Computed values

* amorphous SiO2 with 4.1 OH per nm², reaction OH* + BuSH → SBu* + H2O (BuSH = butanethiol), 1.45 nm² cell: ωB97M-V//r2SCAN+rVV10 (remark: r2SCAN+rVV10 missed its lab check on barriers; one patch of a glass that a learned potential made; the slab has a lower form) transition-state energy relative to the adsorbed state 1.73 eV, transition-state level, with the zero of energy at the separated reactants 0.79 eV
* Si(100)-(2×1) passivated with one H per dimer atom (two per dimer), etch step (*Si)2(*SiH)SiH + HF(g) → (*Si)(*SiH)SiHF + *SiH (HF breaking the Si-Si back bond), in-plane supercell area: 1.18 nm2: r2SCAN+rVV10 (remark: this method missed its lab check on barriers) intrinsic barrier from the adsorbed state 1.64 eV, relative energy of the transition state, with the separated reactants as zero 1.41 eV, reverse barrier 1.92 eV, max_(i<j) (E<sub>j</sub> − E<sub>i</sub>) along the reaction path 1.64 eV
* 5-coordinate surface site on α-AlF<sub>3</sub>(01-12), ligand transfer F* + GaCl3 → Cl* + GaFCl2, which hands Cl to a top Al atom (originally bonded to 5 F), in-plane supercell area: 1.92 nm2: HSE06-D3(BJ)//r2SCAN+rVV10 (remark: r2SCAN+rVV10 missed its lab check on barriers; no saddle was found; the ligand ends on another atom) intrinsic barrier from the adsorbed state 2.38 eV
* otherwise hydrogen-covered silicon (001)-(2×1) surface, reaction Si2H5* + H* → SiH2* + SiH4(g) (elimination from an adsorbed fragment; the group's SiH3 leaves with the other site's H, and its Si atom bonds to that site) at the two atoms of one dimer (Ge-Si2H5 and Ge-H), 2.36 nm² simulation cell: HSE06-D3(BJ)//r2SCAN+rVV10 (remark: not checked against measurements; a lower path may exist) activation energy 2.37 eV, activation energy of the reverse reaction starting from the adsorbed products 1.38 eV, effective energy barrier including the desorption step (largest climb from any state to any later state) 2.37 eV
* β-ZrF4(100), ligand transfer F* + HCl → Cl* + HF, which hands Cl to a top Zr atom (originally bonded to 6 F), 1.54 nm² cell: ωB97M-V//r2SCAN+rVV10 (remark: r2SCAN+rVV10 missed its lab check on barriers; a barrierless path may exist) intrinsic barrier from the adsorbed state 0.68 eV, relative energy of the transition state, with the separated reactants as zero 0.08 eV, E<sub>a</sub>,rev (from the adsorbed products) 0.28 eV, overall activation barrier including product desorption (maximum energy increase from any state to a subsequent one) 0.87 eV
* bare wz-ZnO(10-10), ligand transfer O* + BBr3 → O-BBr2* + Br*, which hands Br to a top Zn atom (originally bonded to 3 O), in-plane supercell area: 1.34 nm2: r2SCAN+rVV10 (remark: not checked against measurements; no saddle was found) reaction barrier with respect to the path's starting point 0.00 eV
* amorphous TiO<sub>2</sub> surface bearing 4.1 OH groups per nm², reaction MoO2Br2 → MoO2Br* + Br*, 1.46 nm² periodic slab model: ωB97M-V//r2SCAN+rVV10 (remark: r2SCAN+rVV10 missed its lab check on barriers; one patch of a glass that a learned potential made; the saddle may be that of another motion) transition-state energy relative to the adsorbed state 0.37 eV, transition-state level, with the zero of energy at the separated reactants -1.01 eV
* β-Si<sub>3</sub>N<sub>4</sub>(0001) with 6.0 × 10¹⁴ OH/cm² and 6.0 × 10¹⁴ NH/cm², etch step (*N)2(*NH)Si(OH) + H2O(g) → (*N)(*NH)Si(OH)2 + *NH (H2O breaking the Si-N back bond (to *N)), lateral cell size: 1.50 nm²: r2SCAN+rVV10 (remark: this method missed its lab check on barriers; the surface is metastable, as it has a lower form) ΔE‡ relative to the adsorbed reactants 1.97 eV, transition-state energy minus the sum of the isolated reactant energies 1.33 eV, reverse barrier 0.84 eV